DFT results

PBEsol predicts that Pb₅Sn₂Te₇ (Immm) (Immm atomic arrangement with 29% mixed pairs) has an energy measured from that of the Immm ordering with an unlike-pair fraction of 48% of -0.224 meV per atom.